Calculated properties

The band of the O-H stretch of hydrogen-bonded OH bonded to Si (the higher in wavenumber of 2 such; one mode per cell) at the reacting site before the step O-H* + O-Hf(OH)3* → (O)2Hf(OH)2* + H2O (earlier: HfCl4 binds at O-H and loses Cl as HCl, then H2O replaces the grafted group's Cl with OH, releasing HCl (three times)) on amorphous SiO$_2$ with 4.1 OH/nm² (A$_{cell}$ = 1.5 nm²) was studied in r2SCAN+rVV10 (remark: one small patch, and a learned potential made the glass), where its mean bond distance of the stretching bonds equals 0.975 Å, its Cartesian IFC between the bonded atoms in the bond direction equals 43.9 eV/Å² and its H-bond length d(H···O) equals 1.91 Å.